[r²SCAN] Ca₂Ru₂Rh₃B₄ (Fmmm) (remark: metallic, and in good metals electrons carry most of the heat): bulk over shear modulus = 2.12, longitudinal sound speed = 6.18 km/s, transverse sound speed = 3.33 km/s, mean sound speed = 3.71 km/s, Debye temperature = 462 K, minimum lattice thermal conductivity = 1.2 W/(m K)
[r²SCAN] ScCu₄P₂ (P4₂/mnm): bulk modulus = 141 GPa
[r2SCAN+rVV10] C₇H₇BN₂O (P2₁/c): mean Bader charge (C) = -0.03 e, mean Bader charge (H) = 0.19 e, mean Bader charge (B) = 2.25 e, mean Bader charge (O) = -1.47 e, mean Bader charge (N) = -0.95 e
[r2SCAN+U+rVV10] cobalt(IV) oxide (CoO₂) (C2/m): electron mass within layers = 2.8 m_e, electron density of states mass = 8.4 m_e, effective density of conduction states at 300 K = 6.1e+20 per cm³, distance to the next conduction band of its spin = 0.87 eV, hole mass = 2.0 m_e, hole mass within layers = 2.3 m_e
[r2SCAN+rVV10] Gd₄BCl₅ (C2/m): nearest neighbours (Gd–B) = 2.50 Å, nearest neighbours (Gd–Cl) = 2.76 Å
[r2SCAN+rVV10] Rb₂Pa₂Te₅ (Cmce): site moments (Pa) = 0.98 μB
[HSE] C₁₅H₁₈BrNO₃ (P2₁): calculated least direct gap = 3.87 eV, calculated band gap with spin-orbit coupling = 3.82 eV
[r2SCAN+rVV10] Cd₂SnAs₄ (Pnma): electron mass (along c) = 0.13 m_e, electron mass (along b) = 0.22 m_e, electron mass (along a) = 0.37 m_e
[r2SCAN+rVV10] CsMgZnCl5 (C2/c): electrons per atom (filled shells, Cs 5p) = 6.0, band centre from the valence band top (filled shells, Cs 5p) = -5.49 eV, electrons per atom (filled shells, Zn 3d) = 10, band centre from the valence band top (filled shells, Zn 3d) = -4.78 eV, electrons per atom (filled shells, Cl 3p) = 5.7, band centre from the valence band top (filled shells, Cl 3p) = -1.18 eV
[r²SCAN] MgZr₂ (I4/mmm): states at the Fermi level per eV per atom of its element (Zr 4d) = 0.84
[r²SCAN] monoclinic potassium yttrium double tungstate: distance to the next valence band = 0.02 eV
[r²SCAN] Ti₃Ir₃Ge₂Si (P-62m): mean Bader charge (Ti) = 1.49 e, mean Bader charge (Ir) = -1.37 e, mean Bader charge (Ge) = -0.57 e, mean Bader charge (Si) = 0.78 e